Simulation summary

| crystal | system | functional | remark | ΔE vs. Pca2_1 [meV per formula unit] |
|---|---|---|---|---|
| antipolar orthorhombic Hf0.5Zr0.5O2 (Pbca) with 6.25% of the cations replaced by Sc and 3.12% of the anions by F | fully relaxed Hf15Zr15Sc2O62F2 supercell, one special quasi-random structure | DFT (r2SCAN) | not checked against measurements | -11.9 |
| tetragonal (P42/nmc) HfO2 with Ce on 9.38% of the cation sites | stress-free, one quasi-random Hf29Ce3O64 cell | DFT (r2SCAN) | the same calculation in r2SCAN+rVV10 missed its lab check | 59.7 |
| antipolar Pbca HfO2 co-doped with 6.25% Al and 3.12% Ce on the cation sublattice and charge-compensated by 1.56% vacancies on the O sublattice | fully relaxed Hf29Al2CeO63 supercell, one special quasi-random structure | DFT (LDA) | not checked against measurements | -11.7 |
| tetragonal (P42/nmc) HfO2 with Sc on 6.25% of the cation sites and Ta on 6.25% of the cation sites | stress-free, one quasi-random Hf28Sc2Ta2O64 cell | HSE06 on r2SCAN+rVV10 geometries | the same calculation in r2SCAN+rVV10 missed its lab check | 71.3 |
| P42/nmc HfO2 containing 6.25 cation% Y, 3.12 cation% Ti and compensating vacancies on 1.56% of O sites | fully relaxed Hf29Y2TiO63 supercell, one special quasi-random structure | DFT (PBEsol) | the same calculation in r2SCAN+rVV10 missed its lab check | 23.3 |
| Al,Si-codoped m-HfO2 (P21/c), 6.25% Al and 3.12% Si per cation site, compensating V_O on 1.56% of O sites | fully relaxed Hf29Al2SiO63 supercell, one special quasi-random structure | DFT (r2SCAN) | not checked against measurements | -51.4 |
| monoclinic (P21/c) Hf0.5Zr0.5O2 with La on 6.25% of the cation sites, Sc on 6.25% of the cation sites and compensating vacancies on 3.12% of the O sites | stress-free, one quasi-random Hf14Zr14La2Sc2O62 cell | r2SCAN+rVV10 | not checked against measurements; the polar phase is strongly distorted | -15.8 |
| tetragonal (P42/nmc) ZrO2 with Gd on 3.12% of the cation sites and Nb on 3.12% of the cation sites | stress-free, one quasi-random Zr30GdNbO64 cell | DFT (r2SCAN) | the same calculation in r2SCAN+rVV10 missed its lab check | 22.7 |
| monoclinic (P21/c) Hf0.25Zr0.75O2 with Ce on 3.12% of the cation sites | stress-free, one quasi-random Zr24Hf7CeO64 cell | DFT (LDA) | not checked against measurements | -34.9 |
| Sc-doped t-HfO2 (P42/nmc) with 6.25% cation substitution, 1.56% charge-compensating and 1.56% uncompensated O vacancies per O site | fully relaxed Hf30Sc2O62 supercell, one special quasi-random structure | DFT (r2SCAN) | the same calculation in r2SCAN+rVV10 missed its lab check; the tetragonal cell is distorted, and is tetragonal only on average | 46.2 |
| antipolar orthorhombic (Pbca) ZrO2 with Sc on 6.25% of the cation sites and Nb on 6.25% of the cation sites | stress-free, one quasi-random Zr28Sc2Nb2O64 cell | DFT (r2SCAN) | not checked against measurements | -7.4 |
| tetragonal polymorph of HfO2 (P42/nmc) with titanium replacing 3.12% of the host cations | fully relaxed Hf31TiO64 supercell, one special quasi-random structure | DFT (PBEsol) | the same calculation in r2SCAN+rVV10 missed its lab check | 67.8 |